Simulation summary

Q: What does r2SCAN+SOC give for In4AlP4As in Imm2, no. 44?
A: The computed band gap Eg is 1.19 eV.

Q: What does vdW-DF-cx give for Ga3BP4 in R3m, no. 160?
A: The volume per atom is 18.5 A^3/atom.

Task: estimate the PBEsol result for BeCu2I4 in I-42m, no. 121.
Answer: electron effective mass 0.23 m_e

Task: estimate the GFN1-xTB (tight binding) result for Al3P2As in Pmn2_1, no. 31.
Answer: bulk modulus B0 69 GPa

Q: What does B1WC give for Ba4SSe3 in Cmmm, no. 65 (ε_biax = -2.4% in the (100) plane)?
A: The computed band gap Eg is 2.80 eV.

Q: What does PBEsol give for Ca2RhNiGe2 in P-4m2 (remark: without LO-TO splitting)?
A: The highest optical phonon frequency at Γ is 245 cm-1.

Q: What does r2SCAN+D3(BJ)-ATM give for Pd2AgZn in P4/mmm, no. 123?
A: The DOS near EF (about ±0.2 eV) is 0.226 states/eV per atom.

Task: estimate the HSE06 result for V3Cr in P4/mmm.
Answer: volume per atom 12.5 A^3/atom

Task: estimate the HSE06 result for Rb2MgI4 in I4/mmm.
Answer: computed band gap Eg 3.53 eV

Q: What does r2SCAN+rVV10 give for ZrNiAuAl in P-6m2, no. 187?
A: The volume per atom is 16.3 A^3/atom.

Task: estimate the r²SCAN result for MgCdSTe in R3m.
Answer: computed Eg^dir 1.294 eV

Q: What does SevenNet-0 (machine-learned potential) give for Au8Mn3Cu in C2/m?
A: The ΔEf is -0.09 eV per atom.